Simulation summary

HSE06 on r²SCAN geometries gives an In atom (bonded to 5 O; 3.91 Å from the defect) at interstitial H (charge -1; as H on metal; nearest metals In at 1.8 Å, In at 1.9 Å, In at 3.1 Å, In at 3.3 Å and Ga at 3.4 Å) in amorphous In-Ga-Zn-O (In:Ga:Zn = 3:1:1) (remark: such values missed their lab check, which had only other elements; a learned potential made the glass; usually not the lowest form at this charge) a C_Q(¹¹⁵In) of 257 MHz. DFT-LDA predicts that polar orthorhombic HfO<sub>2</sub> (space group 29) with cation-site Sr at 6.25% and compensating O vacancies on 3.12% of the O sublattice ((111) film at 0% biaxial strain, one quasi-random Hf30Sr2O62 cell, uniform polarization reversal with the polar and spacer layers swapping roles) (remark: the same calculation in r2SCAN+rVV10 missed its lab check; real films switch at far lower fields) has an intrinsic switching field from the maximum slope of the energy path, forward of 7.4 MV/cm and a theoretical intrinsic coercivity from the steepest slope of the polarization-reversal path, backward of 4.2 MV/cm. rev-vdW-DF2//r²SCAN+rVV10 predicts that the reaction O-Al(OH)(OiPr)* + H2O → O-Al(OH)2* + iPrOH (co-reactant's ligand exchange; following O-H* + AlMe2(OiPr) → O-AlMe(OiPr)* + CH4 and then O-AlMe(OiPr)* + H2O → O-Al(OH)(OiPr)* + CH4; the grafted Al is bonded to one O and one OH of the surface) on α-cristobalite SiO2(101) with 4.9 single silanols per nm² (1.63 nm² cell) (remark: r2SCAN+rVV10 missed its lab check on barriers) has an intrinsic activation energy (adsorbed state to transition state) of 0.32 eV, a TS energy relative to isolated reactants of -0.66 eV, an activation barrier for the reverse reaction, starting from the adsorbed products of 0.09 eV and an effective activation barrier E<sub>eff</sub> (maximum height of any state above any preceding state, desorption included) of 1.14 eV. r²SCAN gives an In atom (with a share of the trapped electrons; neighbours O at 2.12, 2.18, 2.18, 2.30 and 2.45 Å; nearest metal Ga at 3.12 Å; 2.07 Å from the defect) at an O vacancy (charge 0; the missing O was bonded to 2 In and 1 Ga; nearest metals In at 1.9 Å, In at 2.1 Å, Ga at 2.1 Å, In at 3.4 Å and In at 3.5 Å) in amorphous In-Ga oxide (In:Ga = 3:1) (remark: not checked against measurements; a learned potential made the glass; it may ionize in a larger cell; with the core hole its sign may differ) an initial-state ΔBE(In 1s) vs. the In mean in the defect-free film of 0.37 eV and an initial-state In 1s core-level binding energy shift relative to the same atom in the defect-free structure of 0.34 eV. r²SCAN-D4//ωB97X-D3(BJ) gives the gas-phase reaction of Ti(CH<sub>3</sub>CH(CH<sub>3</sub>)O)4 with SiH<sub>4</sub> to form Ti(CH<sub>3</sub>CH(CH<sub>3</sub>)O)3(SiH<sub>3</sub>) and CH<sub>3</sub>CH(CH<sub>3</sub>)OH (remark: not checked against measurements; the saddle lies below the separated products) a 298 K activation enthalpy for the singlet channel measured from the separated-reactant asymptote of 142.0 kJ/mol. GGA-PBEsol predicts that the band of the N-C stretch of CH2 bonded to C and N (mixed with the C-C stretch of CH3 bonded to C; rock of CH3 bonded to C; the lower in wavenumber of 2 such; one mode per cell) at the reacting site after the step N-H* + Hf(NEtMe)4 → N-Hf(NEtMe)3* + HNEtMe on β-Si3N4(0001) with 6.0 NH2 and 6.0 NH per nm² (1.5 nm² cell) (remark: not checked against measurements; the product may have lower forms; rough, from few k-points) has an IR intensity per cell summed over both in-plane directions of 53 km/mol. r²SCAN on HSE06 geometries predicts that Nb on Zr's site in monoclinic ZrO2 [P21/c] (charge -1, spin 1, about C1 symmetry, nucleus: Nb with 7 O at 2.11 to 2.28 Å, part of the defect and with the most spin) (remark: transition-metal guests' couplings missed their lab check; the orbital term is left out, and may be large; in a test radical the isotropic part was over 25% off the all-electron value) has an anisotropic hyperfine constant b of ⁹³Nb (A∥ = a + 2b) of 22.4 MHz. PBEsol ΔSCF on r²SCAN+rVV10 geometries gives a Ta atom (bonded to 4 N, and to Mo of the surface) of intact adsorbed Ta(NtBu)(NEt2)3 on clean Mo(110) (coverage 0.65 per nm²) (remark: not checked against measurements; less sure for a transition metal in a compound) a core-level Ta 4f7/2 binding-energy shift (relative to Ta bonded to 4 N in gaseous Ta(NtBu)(NEt2)3, after adding the adsorbate-free surface's work function) of -0.54 eV. PW6B95-D3(BJ)//ωB97X-D3(BJ) gives the product complex of the gas-phase abstraction MoO2(acac)2 + OH → MoO2(CH3C(O)CHC(CH2)O)(acac) + H2O (doublet; acac: acetylacetonate) (remark: not checked against measurements) a ΔH_298 with respect to the isolated reactants of -136.3 kJ/mol. r²SCAN+rVV10 predicts that a shorted FeCAP made of (001)-oriented Pca21 Hf<sub>0.5</sub>Zr<sub>0.5</sub>O<sub>2</sub> and (0001)-oriented, titanium-terminated TiB<sub>2</sub> electrodes (8 cation planes thick, ordered alloy, AlB2-type TiB2 strained to fit the film, abrupt single-domain model, polarization counted from cubic fluorite, polarized from bottom to top, with one O moved from the film's outermost layer into the electrode at the bottom interface, one per 79 Å², neutral cell, planes counted from the interface that the polarization points away from) (remark: not checked against measurements) has an energy shift of the bands in cation layer 7 upon defect formation (E<sub>F</sub> set to zero) of 0.01 eV and an energy shift of the bands in cation layer 8 upon defect formation (E<sub>F</sub> set to zero) of 0.01 eV. transition-state theory on r²SCAN+rVV10 predicts that the reaction SiH3CH3(g) → SiH2CH3* + H* (dissociative adsorption) at the two atoms of one dimer (bare Si and bare Si) on clean Si(001)-(2×1) under +1.5% biaxial strain (2.44 nm² cell) (remark: this method missed its lab check on barriers) has a log₁₀ of the first-order rate constant for reaction from the adsorbed state, in s⁻¹, at 400 °C of 10.0. r²SCAN predicts that the 11 O atoms (those within 4 Å of the defect) at an O vacancy (charge +2; the missing O was bonded to 2 In and 1 Zn; nearest metals In at 2.4 Å, In at 2.4 Å, Zn at 2.7 Å, Zn at 3.0 Å and Zn at 3.4 Å) in amorphous ternary oxide containing indium and zinc in a mole ratio of 1 to 3 (remark: not checked against measurements; a learned potential made the glass; without the cell's charged background, about 0.2 eV higher per unit of positive charge) has an average initial-state O 1s core-level binding energy shift relative to the same atoms in the defect-free structure of -0.04 eV. HSE06 on r²SCAN geometries gives bulk GaSb (F-43m) in which C substitutes for 6.25% of the Sb (N_C = 1.1×10²¹ cm⁻³) (periodic array of neutral dopants, at the undoped r2SCAN+rVV10 lattice, no spin-orbit coupling) (remark: not checked against measurements) an E<sub>c</sub>(L) − E<sub>CBM</sub> in the undoped host of 0.178 eV, a change from undoped to doped in the band-edge-referenced energy of the L conduction valley of 0.359 eV, an energy above the CBM of the electron valley 0.81 of the way from the zone center to X, without doping of 0.527 eV and a Δ(E<sub>valley</sub> − E<sub>c</sub>), doped minus undoped, for the CB valley at 0.81 of Γ→X of 0.431 eV. r²SCAN with semicore states gives a Zn atom (bonded to 5 O at 1.95 to 2.16 Å) in amorphous In-Ga-Zn-O (In:Ga:Zn = 2:1:3) (defect-free, quenched sample 4) (remark: such values missed their lab check; a learned potential made the glass) a ⁶⁷Zn NQCC (C_Q) of 10.6 MHz. harmonic transition-state theory on RPBE//rev-vdW-DF2 gives the dissociation of adsorbed Ir(MeCp)(cyclo[CCH<sub>2</sub>CH<sub>2</sub>CHCHCH<sub>2</sub>CH<sub>2</sub>CH]) into adsorbed Ir(MeCp) and adsorbed cyclo[CCH<sub>2</sub>CH<sub>2</sub>CHCHCH<sub>2</sub>CH<sub>2</sub>CH] on iridium(111) (remark: an adsorbate's ring lies on the surface, and has nearly left its metal; only an estimate, as no saddle converged) a base-10 logarithm of the forward reaction rate constant in s⁻¹ at 200 °C of -1.9, a base-10 logarithm of the forward reaction rate constant in s⁻¹ at 300 °C of 0.9 and a base-10 logarithm of the forward reaction rate constant in s⁻¹ at 400 °C of 2.9. r²SCAN+rVV10 gives SiHMe3 adsorbed on hydroxylated wurtzite ZnO(0001), with 5.6 bridging OH per nm² (coverage 0.92 per nm², intact) (remark: the slab has an unscreened polarization field; at best metastable, as a reacted form is lower in r2SCAN+rVV10) a Bader net charge on the adsorbed molecule or its fragments of -0.01 e and a ΔE<sub>vac</sub> on adsorption of -0.11 eV.